First-principles data

## KCuH$_{3}$ (I4/mcm), uniaxial [110] strain of -2.4%
r2SCAN results
remark: doubtful: the cells may differ in a second way, such as a distortion that only some of them made, so their differences needn't come from the stated change
lowest zone-center optical phonon frequency (negative if imaginary): 76.29 cm^-1

## MgCdSSe (P3m1), +1.2% biaxial strain in the (10-10) plane
PBE results
lowest zone-center optical phonon frequency (negative if imaginary): 59.18 cm^-1

## Ge$_{2}$CO$_{2}$ (I-4m2), -2.4% (001) biaxial strain
PBE+D3(BJ) results
lowest zone-center optical phonon frequency (negative if imaginary): 163.6 cm^-1
mean electronic dielectric constant ε$_{∞}$: 4.750

## Ge$_{2}$SSe (R-3m)
PBEsol results
lowest zone-center optical phonon frequency (negative if imaginary): -83.65 cm^-1

## NiCuAl$_{5}$ (R3m)
PET-OMat-S (machine-learned potential) results
lowest zone-center optical phonon frequency (negative if imaginary): 51.28 cm^-1

## trigonal Te (P3121), -1% biaxial strain in the (0001) plane
PBE+D4 results
lowest zone-center optical phonon frequency (negative if imaginary): 80.12 cm^-1

## WC-type MoP
PBE results
lowest zone-center optical phonon frequency (negative if imaginary): 396.7 cm^-1

## fluorite-type CoSi$_{2}$, -1.5% (001) biaxial strain
PET-OMat-S (machine-learned potential) results
lowest zone-center optical phonon frequency (negative if imaginary): 296.5 cm^-1

## CuTlAl (Fmmm)
PET-MAD-S 1.6 (machine-learned potential) results
remark: doubtful: it relaxed to a cell whose proportions differ from the given one's by over 8%
lowest zone-center optical phonon frequency (negative if imaginary): 29.70 cm^-1

## LiGdOS (P4/nmm)
MACE-MPA-0 (machine-learned potential) results
lowest zone-center optical phonon frequency (negative if imaginary): 40.83 cm^-1

## half-Heusler YNiBi (F-43m), +3% biaxial strain in (001), no Poisson relaxation
r2SCAN+rVV10 results
lowest zone-center optical phonon frequency (negative if imaginary): 130.4 cm^-1

## WMoO$_{6}$ (P4/mmm)
SevenNet-l3i5 (machine-learned potential) results
lowest zone-center optical phonon frequency (negative if imaginary): -283.2 cm^-1

## CdHgZn$_{6}$S$_{8}$ (P3m1)
PBEsol results
lowest zone-center optical phonon frequency (negative if imaginary): 20.24 cm^-1

## V$_{4}$P (Pm-3m)
PET-MAD-S 1.6 (machine-learned potential) results
lowest zone-center optical phonon frequency (negative if imaginary): -58.42 cm^-1

## BaSrHfTiO$_{6}$ (F-43m)
r2SCAN results
lowest zone-center optical phonon frequency (negative if imaginary): -51.18 cm^-1

## w-BN (P6$_{3}$mc), +1.5% (0001) biaxial strain
PBE results
lowest zone-center optical phonon frequency (negative if imaginary): 470.1 cm^-1

## SiGe$_{3}$ (P-4m2), +3.6% (001) biaxial strain
Tersoff (force field) results
lowest zone-center optical phonon frequency (negative if imaginary): 159.1 cm^-1

## cubic Li$_{3}$Bi (Fm-3m), uniaxial [111] strain of -0.75%
PBEsol results
lowest zone-center optical phonon frequency (negative if imaginary): 169.2 cm^-1

## Mg3SeTe2 (I-4m2)
PBEsol results
lowest zone-center optical phonon frequency (negative if imaginary): 45.74 cm^-1
mean electronic dielectric constant ε$_{∞}$: 5.406
isotropically averaged refractive index n(λ → ∞): 2.325
birefringence (n$_{e}$ − n$_{o}$): 0.009

## AlN (F-43m), +1.6% biaxial strain in the (001) plane, other dimensions held
r2SCAN results
lowest zone-center optical phonon frequency (negative if imaginary): 629.2 cm^-1
mean electronic dielectric constant ε$_{∞}$: 4.310
experiment: unstrained AlN (zinc blende, F-43m): electronic permittivity = 4.2

## ZnFeCr$_{4}$S$_{8}$ (F-43m)
MACE-MPA-0 (machine-learned potential) results
remark: not the ground state
lowest zone-center optical phonon frequency (negative if imaginary): 101.3 cm^-1

## InGaPAs (Pmm2), +1.5% biaxial strain in the (001) plane
PBE results
lowest zone-center optical phonon frequency (negative if imaginary): 65.86 cm^-1

## NbCrPb (P-62m)
MACE-MPA-0 (machine-learned potential) results
remark: doubtful: it relaxed to a cell whose proportions differ from the given one's by over 8%
lowest zone-center optical phonon frequency (negative if imaginary): -31.50 cm^-1

## Al$_{2}$SeS (P-6m2)
PBE+D4 results
lowest zone-center optical phonon frequency (negative if imaginary): 26.05 cm^-1

## K$_{5}$AgSe$_{3}$ (P-62m)
PBEsol results
lowest zone-center optical phonon frequency (negative if imaginary): 25.58 cm^-1

## Pb3ZrTi2O9 (P-3m1)
PBE results
lowest zone-center optical phonon frequency (negative if imaginary): -129.9 cm^-1

## CsRb$_{3}$H$_{2}$Br$_{2}$ (I4/mmm)
LDA results
lowest zone-center optical phonon frequency (negative if imaginary): -41.94 cm^-1

## gamma-AgI, -1.5% (001) biaxial strain
PBE results
lowest zone-center optical phonon frequency (negative if imaginary): 90.11 cm^-1
mean electronic dielectric constant ε$_{∞}$: 5.143
isotropically averaged refractive index n(λ → ∞): 2.268
experiment: unstrained AgI (miersite, F-43m): refractive index = 2.2 (at 589 nm); unstrained AgI (zincblende, F-43m): electronic permittivity = 4.9

## Sr$_{2}$ZrHfO$_{6}$ (Pmm2)
MACE-MPA-0 (machine-learned potential) results
lowest zone-center optical phonon frequency (negative if imaginary): 44.55 cm^-1

## YTaO$_{4}$ (Pmn2$_{1}$)
PBEsol results
lowest zone-center optical phonon frequency (negative if imaginary): 19.00 cm^-1

## WZ AlAs
PBEsol results
lowest zone-center optical phonon frequency (negative if imaginary): 67.10 cm^-1
mean electronic dielectric constant ε$_{∞}$: 9.531
isotropically averaged refractive index n(λ → ∞): 3.087
experiment: AlAs (F-43m): refractive index = 2.97 (300 K); AlAs (phase not stated): electronic permittivity = 8.16 (printed as refractive index squared)

## HfZrO$_{4}$ (P-4m2), +3% biaxial strain in (001), no Poisson relaxation
PBE results
lowest zone-center optical phonon frequency (negative if imaginary): -75.03 cm^-1
mean electronic dielectric constant ε$_{∞}$: 5.299